{"formula": "baddeleyite (zirconia)", "case": "Cr dopant on a Zr site (Cr_Zr), charge 0, spin 1, about C1 symmetry, nucleus: O with 1 Cr at 2.02 Å and 3 Zr at 2.19 to 2.30 Å, 2.02 Å from the atom with the most spin", "xc": "DD-PBE0 on HSE06 geometries", "¹⁷O hyperfine coupling (A_xx + A_yy + A_zz)/3 [MHz]": 1.52, "electron–nuclear dipolar coupling constant T for ¹⁷O (A∥ = A_iso + 2T) [MHz]": 2.35, "C_Q(¹⁷O) [MHz]": -2.17, "spin-up minus spin-down electron count in the atom's Voronoi cell [electrons]": -0.013}
{"formula": "bixbyite indium oxide", "sg": "Ia-3, no. 206", "case": "complex of a C dopant on an O site and a F dopant on an O site (C_O–F_O), charge 0, spin 1/2, about C1 symmetry, nucleus: O with 4 In at 2.13 to 2.22 Å, 3.42 Å from the atom with the most spin", "xc": "PBEsol on HSE06 geometries", "remark": "this charge is never the stable one", "¹⁷O hyperfine coupling (A_xx + A_yy + A_zz)/3 [MHz]": -8.46, "electron–nuclear dipolar coupling constant T for ¹⁷O (A∥ = A_iso + 2T) [MHz]": -5.86, "C_Q(¹⁷O) [MHz]": 1.28, "spin-up minus spin-down electron count in the atom's Voronoi cell [electrons]": 0.037}
{"formula": "β-Ga2O3", "sg": "C2/m", "case": "F on O's site next to Li on Ga's site, charge 0, spin 1/2, on the Ga site with 4 O at a mean 1.84 Å and the O site with 3 Ga at a mean 1.91 Å, about C1 symmetry, nucleus: O with 3 Ga at 1.85 to 1.99 Å, 2.54 Å from the atom with the most spin", "xc": "r2SCAN on HSE06 geometries", "remark": "in a test radical the isotropic part was over 25% off the all-electron value", "¹⁷O hyperfine coupling (A_xx + A_yy + A_zz)/3 [MHz]": -35.4, "electron–nuclear dipolar coupling constant T for ¹⁷O (A∥ = A_iso + 2T) [MHz]": -26.0}
{"formula": "monoclinic hafnium oxide", "sg": "P2_1/c, no. 14", "case": "complex of a Ca dopant on a Hf site and the H interstitial (Ca_Hf–H_i), charge 0, spin 1/2, about C1 symmetry, nucleus: O with 3 Hf at 2.10 to 2.15 Å and 1 O at 2.31 Å, 2.31 Å from the atom with the most spin", "xc": "r2SCAN on HSE06 geometries", "remark": "this charge is never the stable one; in a test radical the isotropic part was over 25% off the all-electron value", "¹⁷O hyperfine coupling (A_xx + A_yy + A_zz)/3 [MHz]": -66.0, "electron–nuclear dipolar coupling constant T for ¹⁷O (A∥ = A_iso + 2T) [MHz]": -54.1}
{"formula": "HfZrO4", "sg": "Pc", "case": "Ta on Hf's site next to interstitial H, polar orthorhombic phase, Hf and Zr in alternate (001) planes, charge +1, spin 1/2, about C1 symmetry, nucleus: O with 1 Ta at 2.13 Å, 2 Zr at 2.16 to 2.26 Å, 1 Hf at 2.26 Å and 1 H at 2.43 Å, 2.13 Å from the atom with the most spin", "xc": "PBEsol on HSE06 geometries", "remark": "this charge is never the stable one", "¹⁷O hyperfine coupling (A_xx + A_yy + A_zz)/3 [MHz]": 1.87, "electron–nuclear dipolar coupling constant T for ¹⁷O (A∥ = A_iso + 2T) [MHz]": -3.62, "C_Q(¹⁷O) [MHz]": 0.96, "spin-up minus spin-down electron count in the atom's Voronoi cell [electrons]": 0.037}
{"formula": "α-alumina", "case": "vanadium dopant on an Al site, charge +1, spin 1/2, about C1 symmetry, nucleus: O with 3 Al at 1.87 to 2.00 Å and 1 V at 1.91 Å, 1.91 Å from the atom with the most spin", "xc": "DD-PBE0 on HSE06 geometries", "¹⁷O hyperfine coupling (A_xx + A_yy + A_zz)/3 [MHz]": 1.24, "electron–nuclear dipolar coupling constant T for ¹⁷O (A∥ = A_iso + 2T) [MHz]": -5.95, "C_Q(¹⁷O) [MHz]": 2.98, "spin-up minus spin-down electron count in the atom's Voronoi cell [electrons]": 0.026}
{"formula": "magnesium oxide", "case": "complex of a Na dopant on a Mg site and a Mg vacancy (Na_Mg–V_Mg), charge +1, spin 2, about C2v symmetry, nucleus: O with 6 Mg at 2.06 to 2.14 Å, 5.83 Å from the atom with the most spin, mean of 2 alike", "xc": "DFT-HSE06", "¹⁷O hyperfine coupling (A_xx + A_yy + A_zz)/3 [MHz]": -0.52, "electron–nuclear dipolar coupling constant T for ¹⁷O (A∥ = A_iso + 2T) [MHz]": -1.51, "C_Q(¹⁷O) [MHz]": -0.76, "asymmetry parameter η": 0.51, "spin-up minus spin-down electron count in the atom's Voronoi cell [electrons]": 0.033, "local s-channel spin population (PAW-sphere projection) [electrons]": 0.001}
{"formula": "HfSiO4", "sg": "I41/amd", "case": "La on Hf's site next to Ti on Hf's site, charge +1, spin 1, about C1 symmetry, nucleus: O with 1 Si at 1.65 Å and 1 Hf at 2.08 Å, 7.05 Å from the atom with the most spin", "xc": "r2SCAN on HSE06 geometries", "remark": "in a test radical the isotropic part was over 25% off the all-electron value", "¹⁷O hyperfine coupling (A_xx + A_yy + A_zz)/3 [MHz]": -39.1, "electron–nuclear dipolar coupling constant T for ¹⁷O (A∥ = A_iso + 2T) [MHz]": -39.5}
{"formula": "rutile GeO2", "sg": "P42/mnm", "case": "vacancy of O next to a vacancy of O, charge +1, spin 1/2, about C2h symmetry, nucleus: O with 3 Ge at 1.87 to 1.92 Å, 4.45 Å from the atom with the most spin, mean of 2 alike", "xc": "DD-PBE0 on HSE06 geometries", "¹⁷O hyperfine coupling (A_xx + A_yy + A_zz)/3 [MHz]": -3.02, "electron–nuclear dipolar coupling constant T for ¹⁷O (A∥ = A_iso + 2T) [MHz]": -0.45, "C_Q(¹⁷O) [MHz]": 7.96, "spin-up minus spin-down electron count in the atom's Voronoi cell [electrons]": 0.003}
{"formula": "α-quartz silica", "case": "complex of a S dopant on an O site and a native O interstitial (S_O–O_i), charge -1, spin 1/2, about C1 symmetry, nucleus: O with 2 Si at 1.57 to 1.71 Å, 2.72 Å from the atom with the most spin", "xc": "PBEsol on HSE06 geometries", "remark": "this charge is never the stable one", "¹⁷O hyperfine coupling (A_xx + A_yy + A_zz)/3 [MHz]": 0.26, "electron–nuclear dipolar coupling constant T for ¹⁷O (A∥ = A_iso + 2T) [MHz]": -2.98, "C_Q(¹⁷O) [MHz]": -5.03, "spin-up minus spin-down electron count in the atom's Voronoi cell [electrons]": 0.020}
{"formula": "zirconium silicate", "sg": "I4_1/amd, no. 141", "case": "complex of an Al dopant on a Si site and the H interstitial (Al_Si–H_i), charge -1, spin 1/2, about C1 symmetry, nucleus: O with 1 Si at 1.61 Å and 2 Zr at 2.21 to 2.22 Å, 2.22 Å from the atom with the most spin", "xc": "PBEsol on HSE06 geometries", "remark": "this charge is never the stable one", "¹⁷O hyperfine coupling (A_xx + A_yy + A_zz)/3 [MHz]": 5.39, "electron–nuclear dipolar coupling constant T for ¹⁷O (A∥ = A_iso + 2T) [MHz]": -0.41, "spin-up minus spin-down electron count in the atom's Voronoi cell [electrons]": 0.021}
{"formula": "cubic yttrium oxide", "sg": "Ia-3, no. 206", "case": "Sn dopant on an Y site (Sn_Y), charge -2, spin 1/2, on the Y site with 6 O at a mean 2.28 Å, about C3 symmetry, nucleus: O with 4 Y at 2.25 to 2.32 Å, 5.57 Å from the atom with the most spin, mean of 3 alike", "xc": "DFT-HSE06", "remark": "this charge is never the stable one", "¹⁷O hyperfine coupling (A_xx + A_yy + A_zz)/3 [MHz]": -2.24, "electron–nuclear dipolar coupling constant T for ¹⁷O (A∥ = A_iso + 2T) [MHz]": -0.41, "C_Q(¹⁷O) [MHz]": -0.90, "asymmetry parameter η": 0.45, "spin-up minus spin-down electron count in the atom's Voronoi cell [electrons]": 0.003, "site-projected net spin of p character (PAW sphere) [electrons]": 0.002}